Simulation summary

crystal	symmetry	system	method	remark	calculated E_gap [eV]	lab value
Ca4PbTe5(100)	I4/mmm	6.7 Å film	GGA-PBEsol	-	0.0	-
ZnCdGaNO2	P21	-	HSE	-	1.9	-
Rb2LiTiCl6	P-3m1	(10-10) surface, 18.1 Å film	HSE12s	doubtful: the cells may differ in a second way, such as a distortion that only some of them made, so their differences needn't come from the stated change	3.4	-
YPtAg	Cmcm	-	r²SCAN	-	0.0	-
Pd8AuIn2	C2/m	-	HSE	-	0.0	-
AlGa3Sn4Te4	Pm	-	r2SCAN+D3(BJ)	-	0.0	-
Nb5Cr4Fe	P4/mmm	(110) surface, 8.6 Å film	HSE	-	0.0	-
ordered HgS0.5Te0.5(110)	I-42d	6.6 Å film	N12-SX	-	1.5	-
Ti6Ni2N(100)	C2/m	20.1 Å film	HSE	-	0.0	-
Mg2CdN2(110)	I4/mmm	6.6 Å film	HSE	-	1.4	-
ordered Ta0.5Nb0.5Ni	Imma	-	HSE	-	0.0	-
Zr2TiSe3Te3	Cm	-	HSE	-	0.0	-
Ti2Cu3Si(10-10)	P6_3/mmc	8.4 Å film	HSE	-	0.0	-
Cs2GeI4	I4/mmm	(100) surface, 14.5 Å film	HSE	-	1.6	-
AgAuCuGa2	Fmm2	-	r2SCAN+SOC	-	0.0	-
Ga2S3	Cm	-	HSE	-	2.6	Ga2S3 (α, monoclinic, Cc): optical gap 3.44 eV
ZrNi2Ge3(101)	I4/mmm	7.7 Å film	r²SCAN	-	0.0	-
In4AsSb3	C2/m	(010) surface, 4.2 Å film	r2SCAN+D3(BJ)-ATM	-	0.0	-
Ga2Al3BSb2As4	Cm	-	HSE	-	0.4	-
PbSiO3	Pm-3m	-	HSE	-	2.8	-
ZrTiSi	I4/mmm	(001) surface, 7.3 Å film	HSE	-	0.0	-
Au3InGaSb	P21/m	(100) surface, 7.7 Å film	HSEsol	-	0.0	-
TmHg(110)	Pm-3m	5.2 Å film	GGA-PBEsol	-	0.0	-
AuCoF6	P-1	-	HSE12	-	3.7	-
MgIn6Sn2	P-3m1	(11-20) surface, 7.8 Å film	optB88-vdW	-	0.0	-
ordered Mg0.2Cd0.8Te	R3m	-	HISS	-	2.1	-
HfW3C4(010)	C2/m	7.8 Å film	HSE	-	0.0	-
La6PtZn5	Cmmm	(010) surface, 7.8 Å film	HSE	-	0.0	-
Pb3Sn2S3Se2	I4mm	-	DFT-LDA	-	0.3	-
Li2CdSb	-	thin (110)-oriented layer, about 7 Å thick	HSE	-	0.0	-
TaTe2Br2(110)	C2/m	11.1 Å film	HISS	-	0.0	-
ordered Cd0.4Hg0.6S0.4Te0.6(11-20)	R3m	6.6 Å film	GGA-PBEsol	-	1.0	-